polar orthorhombic (Pca21) ZrO2 with La on 3.12% of the cation sites and Ta on 3.12% of the cation sites (fully relaxed (zero stress), one Zr30LaTaO64 SQS realization, single ferroelectric domain, Voigt axes 1 ∥ long lattice vector and 3 ∥ P counted from fluorite) was studied in DFT-LDA (remark: not checked against measurements), where its piezoelectric coefficient e33 equals -1.93 C m⁻², its piezoelectric coefficient e31 equals -1.38 C m⁻², its piezoelectric coefficient e32 equals -1.70 C m⁻², its piezoelectric coefficient e15 equals -0.18 C m⁻² and its piezoelectric coefficient e24 equals 0.81 C m⁻².
Zn-Si co-doped wurtzite Al0.75Sc0.25N with 4.17% Zn and 4.17% Si on the cation sites (σ = 0, monodomain, single SQS configuration, Al32Sc12Si2Zn2N48) was studied in DFT-LDA (remark: not checked against measurements), where its piezoelectric coefficient e33 equals 2.44 C m⁻², its piezoelectric coefficient e31 equals -0.77 C m⁻², its piezoelectric coefficient e15 equals -0.31 C m⁻² and its e31,f equals -2.18 C m⁻².
Within HSE06 hybrid DFT, Zn-Ti co-doped wurtzite GaN with 4.17% Zn and 4.17% Ti on the cation sites (σ = 0, monodomain, single SQS configuration, Ga44Zn2Ti2N48) (remark: not checked against measurements) is found to have a piezoelectric coefficient e33 of 0.78 C m⁻², a piezoelectric coefficient e31 of -0.39 C m⁻², a piezoelectric coefficient e15 of -0.26 C m⁻² and an e31,f of -0.60 C m⁻².
wurtzite AlN doped with 16.7% B on the cation sites, with the dopants aligned in continuous columns along the c axis (σ = 0, Al40B8N48 supercell, monodomain) was studied in HSE06 hybrid DFT (remark: not checked against measurements), where its piezoelectric coefficient e33 equals 1.52 C m⁻², its piezoelectric coefficient e31 equals -0.56 C m⁻², its piezoelectric coefficient e15 equals -0.22 C m⁻² and its e31,f equals -1.04 C m⁻².
Within DFT-LDA, wurtzite AlN doped with 33.3% Y on the cation sites ((0001) layer biaxially strained by +1%, one quasi-random Al32Y16N48 structure, one polar domain) (remark: not checked against measurements) is found to have a piezoelectric coefficient e33 of 2.48 C m⁻², a piezoelectric coefficient e31 of -0.80 C m⁻², a piezoelectric coefficient e15 of -0.36 C m⁻² and an e31,f of -2.27 C m⁻².
w-Al0.67Sc0.33N with 6.25% Ge and 2.08% compensating vacancies on the cation sublattice (σ = 0, monodomain, single SQS configuration, Al28Sc16Ge3N48) was studied in GGA-PBEsol (remark: not checked against measurements), where its piezoelectric coefficient e33 equals 2.69 C m⁻², its piezoelectric coefficient e31 equals -0.58 C m⁻², its piezoelectric coefficient e15 equals -0.25 C m⁻² and its e31,f equals -2.38 C m⁻².
Within r2SCAN meta-GGA, Er-doped polar orthorhombic ZrO2 (Pca2₁) with Er on 6.25% of cation sites and charge-compensating vacancies on 1.56% of O sites (biaxially strained (0%) (111) film, one Zr30Er2O63 special quasi-random supercell, monodomain state, direction 1 the long axis and direction 3 the polar axis, with P measured from fluorite) (remark: not checked against measurements) is found to have a piezoelectric coefficient e33 of -1.21 C m⁻², a piezoelectric coefficient e31 of -1.47 C m⁻², a piezoelectric coefficient e32 of -1.70 C m⁻², a piezoelectric coefficient e15 of -0.21 C m⁻² and a piezoelectric coefficient e24 of 0.72 C m⁻².
Within HSE06 hybrid DFT, wurtzite Ga0.75Sc0.25N doped with 2.08% Y on the cation sites (σ = 0, monodomain, single SQS configuration, Ga35Sc12YN48) (remark: not checked against measurements) is found to have a piezoelectric coefficient e33 of 1.53 C m⁻², a piezoelectric coefficient e31 of -0.50 C m⁻², a piezoelectric coefficient e15 of -0.27 C m⁻² and an e31,f of -1.19 C m⁻².